Task: estimate the DFT-r2SCAN result for a Zn atom (bonded to 4 O at 1.94 to 2.02 Å) (the lower in coupling of 2 such) in low-density amorphous structure of InGaZnO<sub>4</sub> at 5.53 grams per cubic centimetre (defect-free, melt-quenched sample 7) (remark: such values missed their lab check; a learned potential made the glass).
Answer: ⁶⁷Zn quadrupole coupling constant (C_Q) 13.4 MHz and electric-field-gradient (EFG) asymmetry η 0.75

Task: estimate the r2SCAN with semicore states result for a Ga atom (bonded to 4 O at 1.83 to 1.89 Å) (the 2nd highest in coupling of 3 such) in amorphous mixed oxide of indium, gallium and zinc in the atomic proportions 2:1:1 (defect-free, melt-quenched sample 6) (remark: such values missed their lab check; a learned potential made the glass).
Answer: ⁷¹Ga NMR quadrupolar coupling parameter C_Q 16.4 MHz

Q: What does LAK give for YNi12B6 (R-3m) (r2SCAN structure)?
A: The product of bulk resistivity and electron mean free path for current along a, with constant mean free path is 14.6 ×10⁻¹⁶ Ω m², the ρ₀λ product along c (constant mean free path approximation) is 12.2 ×10⁻¹⁶ Ω m² and the product of bulk resistivity and electron mean free path ρ<sub>0λ</sub> (constant λ, conductivity averaged over directions) is 13.7 ×10⁻¹⁶ Ω m².

Q: What does RPBE give for an W self-adatom on W(110) (before reaction with the surface) (remark: the same calculation in r2SCAN+rVV10 missed its lab check)?
A: The binding energy relative to the free atom (positive = bound) is 6.43 eV.

Q: What does LDA on PBEsol geometries give for randomly placed Cu atoms on Al sites in rhodium aluminide (Pm-3m, no. 221) (concentration 12% on the aluminum sublattice, 6.1 per 100 sites overall)?
A: The DOS at E<sub>F</sub> is 0.21 states/(eV atom).

Q: What does DFT-r2SCAN give for t-phase (P42/nmc) Hf<sub>0.5</sub>Zr<sub>0.5</sub>O<sub>2</sub> with La and Ga dopants on 6.25% and 6.25% of the cation sites and compensating vacancies on 3.12% of the O sublattice (no applied stress, one SQS realization with cell contents Hf<sub>14</sub>Zr<sub>14</sub>La<sub>2</sub>Ga<sub>2</sub>O<sub>62</sub>) (remark: not checked against measurements)?
A: The calculated E<sub>gap</sub> (counting any defect levels) is 4.42 eV.

Q: What does DFT-PBEsol give for In_3 on graphene (before reaction with the surface) (remark: the same calculation in r2SCAN+rVV10 missed its lab check)?
A: The energy of the heaped or upright form less the flat-lying form is 0.04 eV.

Task: estimate the ωB97M-V//PBE0-D3(BJ) result for the gas-phase reaction Co(acac)(C2H4)2 → Co(C2H4)2 + acac (acac: acetylacetonato) (remark: not checked against measurements; a ground state's spin is unsure; spin-contaminated).
Answer: bond dissociation enthalpy at 298 K 340.6 kJ mol⁻¹, Gibbs energy change on reaction at 298 K and 1 bar 285 kJ mol⁻¹, Gibbs energy change on reaction at 500 K and 1 bar 246 kJ mol⁻¹ and Gibbs energy change on reaction at 700 K and 1 bar 208 kJ mol⁻¹

Task: estimate the DFT-HSE06 result for a Si dangling bond (three Si back bonds) near the interface of Al<sub>2</sub>O<sub>3</sub>/SiO<sub>2</sub>/Si(001) (0.7 Å deep in Si, interface 4, bottom Si(001)/SiO<sub>2</sub> interface) (remark: one site in one model; this method failed its lab check).
Answer: effective correlation energy U_eff at charge state 0 0.89 eV

Task: estimate the transition-state theory on rev-vdW-DF2//r2SCAN+rVV10 result for the reaction N-H* + MoOF4 → N-MoOF3* + HF on amorphous Si3N4 with 4.3 NH2 and 4.3 NH per nm² (1.16 nm² cell, gas at 10 Pa) (remark: this method missed its lab check on sticking probabilities; an electron probably moves on adsorption; its edge-sharing tetrahedra may be unusually reactive; one patch of a glass that a learned potential made; the slab has a lower form; with estimated vibrations).
Answer: log10(net TOF / s⁻¹) at 150 °C, without competing reactions 4.2, log10(net TOF / s⁻¹) at 250 °C, without competing reactions 4.2, log10(net TOF / s⁻¹) at 350 °C, without competing reactions 4.1 and log10(net TOF / s⁻¹) at 450 °C, without competing reactions 4.0

Task: estimate the binary-encounter-Bethe (BEB) theory on Hartree-Fock orbitals with an ωB97M-V threshold result for gaseous Bi(OMe) (name: methoxobismuth) (remark: not checked against measurements).
Answer: peak value of the total electron ionisation cross-section Q<sub>ion</sub> 9.13 Å² and energy of the electron-impact ionisation cross-section maximum 66 eV

Q: What does HSE06 on r2SCAN geometries give for an O atom (bonded to 2 In and 1 Ga; 3.27 Å from the defect) at an O vacancy holding one H (charge +1; as H on metal; the missing O was bonded to 2 In and 1 Ga; nearest metals Ga at 1.7 Å, In at 2.1 Å, In at 2.8 Å, Ga at 3.1 Å and Ga at 3.2 Å) in amorphous In-Ga oxide (In:Ga = 1:1) (remark: such values missed their lab check; a learned potential made the glass)?
A: The C_Q(¹⁷O) is 5.56 MHz.

Task: estimate the harmonic transition-state theory on r2SCAN+rVV10//rev-vdW-DF2 result for the reaction TiCpCl3* + AlH2* → TiCpCl2* + AlH2Cl* on Al-terminated γ-TiAl(110) (remark: the same calculation in rev-vdW-DF2 missed its lab check on barriers; a bond is so stretched that an adsorbate may be little more than its pieces; the energy of spin polarization is rev-vdW-DF2's; the slab's lower magnetic state isn't used).
Answer: log10 of the reverse rate constant in s⁻¹ at 300 °C, per site at unit coverages -1.2

Q: What does PBE0-D3(BJ)/SMD//B3LYP-D4 give for the aqueous oxidation of the Si-Si bond of SiH(OH)-SiH2 in the ring SiH(OH)(SiH2)4 (a cluster model of amorphous silicon) by peracetic acid (3 more waters included explicitly, 1 mol dm⁻³ etchant, oxidation proceeds stepwise) (remark: this method missed its lab check)?
A: The ΔG‡(25 °C, largest rise from reactants or any earlier minimum) is 75.9 kJ mol⁻¹ and the log10(k<sub>Eyring</sub>/s⁻¹) per bond at 25 °C with 1 mol/L etchant is -0.5.

Q: What does rev-vdW-DF2 give for CH<sub>2</sub>CHCH<sub>2</sub>* → CH<sub>2</sub>CCH<sub>2</sub>* + H* on the Al-terminated θ-CuAl<sub>2</sub>(001) surface?
A: The C-H separation at the saddle point for the dissociating bond is 1.62 angstrom, the modulus of the imaginary harmonic frequency of the transition structure on a rigid slab is 751 cm^-1, the q<sub>Bader</sub>(ads) at the TS is -2.25 e and the E<sub>ZPE</sub>(TS) − E<sub>ZPE</sub>(IS) is -0.16 eV.

Task: estimate the DFT (LDA) result for anatase TiO2 with 4 Hf for Ti in 8 formula units (one quasi-random cell, stress-free, space group P21, the ideal anatase cell's axes a ≤ b, single domain at 0 K and fixed strain) (remark: the same calculation in r2SCAN+rVV10 missed its lab check; a very soft mode makes the permittivity uncertain along one axis; the cell is polar, so this may be a frozen ferroelectric's response).
Answer: mean zero-frequency dielectric permittivity ε(0) 83.3, a-axis static dielectric constant 115, static permittivity ε<sub>b</sub> 115 and static dielectric tensor component ε<sub>cc</sub> 19.0

Task: estimate the harmonic transition-state theory on optB88-vdW//rev-vdW-DF2 result for cleavage of hydrogen from surface-bound CHNH<sub>2</sub>, with CNH<sub>2</sub> and H both staying adsorbed, on tetragonal MoSi<sub>2</sub>(112) terminated by silicon (remark: the same calculation in rev-vdW-DF2 missed its lab check on barriers).
Answer: log10 of the reverse rate constant in s⁻¹ at 300 °C, per site at unit coverages 3.1

Task: estimate the harmonic transition-state theory on RPBE//rev-vdW-DF2 result for the reaction AlH(N(CH3)2)2* → Al(N(CH3)2)2* + H* on Al/Co-terminated CoAl(110).
Answer: log₁₀ of the forward rate constant k<sub>f</sub> (s⁻¹) at 200 °C 13.0, log₁₀ of the forward rate constant k<sub>f</sub> (s⁻¹) at 300 °C 13.1, log₁₀ of the forward rate constant k<sub>f</sub> (s⁻¹) at 400 °C 13.1, log10 of the reverse rate constant in s⁻¹ at 300 °C, per site at unit coverages 12.2 and base-10 logarithm of the reactive sticking coefficient at 300 °C 0.0

Task: estimate the LAK with a full core hole on r2SCAN geometries result for an O atom (neighbours Ga at 1.87 Å (which has 4 O), In at 2.20 Å (5 O), In at 2.26 Å (3 O), In at 2.43 Å (6 O); 3.08 Å from the defect) at an O vacancy (charge 0; the missing O was bonded to 2 In and 1 Zn; nearest metals In at 1.3 Å, In at 2.2 Å, Zn at 2.8 Å, Ga at 3.2 Å and In at 3.5 Å) in amorphous mixed oxide of indium, gallium and zinc in the atomic proportions 3:1:1 (broadening = 1 eV, energy calibrated to expt. ZnO peak) (remark: not checked against measurements; a learned potential made the glass; includes a lasting rearrangement of the glass).
Answer: oxygen K-edge photoabsorption cross section at peak 1 of 2 1.08 Mb and absolute height of the 2nd of 2 peaks in the oxygen K-edge absorption spectrum 0.46 Mb

Q: What does DFT-PBEsol give for interstitial cobalt (Co<sub>i</sub>) diffusion in bixbyite indium oxide (Ia-3, no. 206) (path: the lowest for long-range travel, charge +2) (remark: a rival form or path lies close; the supercell may bias an open shell's anisotropy; not checked against measurements)?
A: The dE_m/dε for in-plane biaxial strain, (001) plane (ε > 0 in tension, min. over orientations) is -92 meV/%, the rate of change of the diffusion barrier with equibiaxial tensile strain in the (001) plane, highest value over orientations is -11 meV/%, the minimum strain derivative of the migration barrier over orientations, uniaxial stress along [110] (tensile strain positive) is -60 meV/% and the (∂E<sub>m</sub>/∂ε)_max over orientations, uniaxial stress along [110], tension positive is 52 meV/%.

Task: estimate the DLPNO-CCSD(T)/CBS//B3LYP-D4 plus ωB97M-V/SMD solvation result for Si(SiH<sub>3</sub>)<sub>3</sub>-F + OH⁻ (Si-F cleavage in water, cluster model of halogen-etched Si) (no further explicit waters, etchant at 1 mol/L, associative path) (remark: this method missed its lab check; the change with temperature is unreliable; with so few waters the separated reactants lie too high, so the etchant seems too reactive).
Answer: log10(k<sub>Eyring</sub>/s⁻¹) per bond at 80 °C with 1 mol/L etchant 8.0

Task: estimate the r2SCAN+rVV10 result for one NO molecule in densified amorphous SiO2 (at one cell's bottleneck, in a ring of 9 Si and 9 O atoms, centred 2.04 Å from the nearest atom of the undisturbed glass, closest contact N to O 2.23 Å) (remark: the glass is a bond-switching model; the search can miss sites where the gas takes an electron or reacts).
Answer: hopping distance for the barrier crossing 4.5 angstrom, maximum net displacement of a glass atom in the jump over the barrier 0.5 angstrom, energy barrier for that single jump from its higher-energy side at coarser settings 0.09 eV and E<sub>m</sub> of that single hop from its lower-energy site (coarser settings) 1.53 eV

Task: estimate the PBE0-D3(BJ) result for the gas-phase reaction W(OMe)6 → W(OMe)5 + OMe (remark: not checked against measurements).
Answer: bond dissociation enthalpy at 298 K 306.0 kJ mol⁻¹ and ΔS of reaction at T = 298 K and p = 1 bar 201 J/(mol K)

Q: What does scalar-relativistic Hartree-Fock give for an isolated pair of neutral V and Cu atoms (lowest electronic state found, spin-unrestricted) (remark: unlike r2SCAN's)?
A: The net number of unpaired spins at a separation of 0.5 Å is 0.00.